HgTe [F-43m], (110) surface, 11.5 Å film by PBE (remark: doubtful: it includes the strain energy of another functional's geometry) => γ_surf 0.1 J/m²
Cd3SSeTe [Imm2, orthorhombic], (010) surface, 6.6-Å-thick slab by HSE06@PBE => VBM depth below vacuum 5.9 eV